{"formula": "Li2CdSiS4", "sg": "Pmn21", "case": "Cd on Li's site", "xc": "DD-RSH-CAM", "(+/-) defect level above the top of the valence band [eV]": 4.35, "(+/-) defect level below the bottom of the conduction band [eV]": 0.42}